4H-silicon carbide, point defect In_C, hexagonal C position in the 4H lattice, charge q = +1, 2 unpaired e⁻ / r2SCAN meta-GGA / In displacement from the ideal lattice site 0.07 angstrom
aluminum arsenide, point defect In_Al, neutral charge state / r2SCAN meta-GGA / In displacement from the ideal lattice site 0.00 angstrom
gallium phosphide, point defect In_Ga, neutral charge state / r2SCAN meta-GGA / In displacement from the ideal lattice site 0.00 angstrom
wurtzite beryllium oxide, point defect In_Be, charge state -1 / r2SCAN meta-GGA / In displacement from the ideal lattice site 0.12 angstrom
cubic boron arsenide, point defect In_B, neutral charge state / r2SCAN meta-GGA / In displacement from the ideal lattice site 0.00 angstrom